crystal & space group & functional & average Bader charge of Nb [e] & average Bader charge of Ag [e] \\
\hline
AgNb$_3$ & Cmmm & r²SCAN & 0.18 & -0.54 \\